An In atom (bonded to 4 O; 3.01 Å from the defect) at an O vacancy holding one H (charge +1; as H on metal; the missing O was bonded to 3 In and 1 Zn; nearest metals In at 2.0 Å, Zn at 2.5 Å, In at 2.6 Å, In at 2.8 Å and In at 3.0 Å) in a-In-Zn-O (cation ratio In:Zn = 5:1) was studied in HSE06 on r2SCAN geometries (remark: such values missed their lab check, which had only other elements; a learned potential made the glass), where its indium-115 quadrupolar coupling C_Q equals 306 MHz.
An In atom (neighbours O at 2.12, 2.14, 2.22, 2.23, 2.24 and 2.29 Å; nearest metal Ga at 3.03 Å; 3.29 Å from the defect) at interstitial H (charge +1; as a hydroxyl; nearest metals Ga at 2.4 Å, In at 2.5 Å, Ga at 2.7 Å, Ga at 2.8 Å and In at 3.2 Å) in amorphous In-Ga-Zn oxide (In:Ga:Zn = 2:2:1) was studied in HSE06 on r2SCAN geometries (remark: such values missed their lab check, which had only other elements; a learned potential made the glass; the sign means little, as η is near 1), where its indium-115 quadrupolar coupling C_Q equals 127 MHz and its quadrupolar asymmetry parameter ηQ equals 0.91.
An In atom (bonded to 6 O; 2.85 Å from the defect) at interstitial H (charge -1; as a hydroxyl; nearest metals Zn at 2.5 Å, In at 2.7 Å, Ga at 2.8 Å, In at 2.8 Å and In at 3.0 Å) in a-In–Ga–Zn–O with cation ratio In:Ga:Zn = 1:3:2 was studied in HSE06 on r2SCAN geometries (remark: such values missed their lab check, which had only other elements; a learned potential made the glass; metals trap two of the electrons, and in HSE06 such forms are almost never as stable as charge +1; includes a lasting rearrangement of the glass), where its indium-115 quadrupolar coupling C_Q equals 121 MHz.
Within LAK on r2SCAN geometries, an In atom (bonded to 5 O at 1.98 to 2.32 Å) in a-InGaZnO4 (cooling rate 3 K/ps) (defect-free quenched configuration #3) (remark: such values missed their lab check, which had only other elements; a learned potential made the glass) is found to have an indium-115 quadrupolar coupling C_Q of -269 MHz.